First-principles data

Crystal	Symmetry	Case	Theory	Result
B11 ZrAg	P4/nmm	-	DFT (PBE)	D(E) averaged from about 0.2 eV below to about 0.2 eV above E$_F$ 0.575 states/eV per atom; Fermi-surface average of v$_F$ 4.862 10⁵ m/s
IrAl$_2$	P4/mmm	-	DFT (PBE)	D(E) averaged from about 0.2 eV below to about 0.2 eV above E$_F$ 0.319 states/eV per atom; Fermi-surface average of v$_F$ 8.540 10⁵ m/s
Heusler ScPd2In	Fm-3m	-	vdW-DF2	D(E) averaged from about 0.2 eV below to about 0.2 eV above E$_F$ 0.591 states/eV per atom; Fermi-surface average of v$_F$ 5.909 10⁵ m/s
V$_2$CN	P3m1	in the Nb$_2$CN lattice	DFT (PBEsol)	D(E) averaged from about 0.2 eV below to about 0.2 eV above E$_F$ 1.074 states/eV per atom; Fermi-surface average of v$_F$ 1.884 10⁵ m/s; unscreened plasma energy averaged over polarisation directions 3.242 eV; ρ$_{0λ}$ averaged over transport directions 11.34 10⁻¹⁶ Ω m²